HSE06+BSE run on lead metasilicate [Pmmn, #59], on the lattice of PbCO3 finished: optical transition energy (median) = 6.818 eV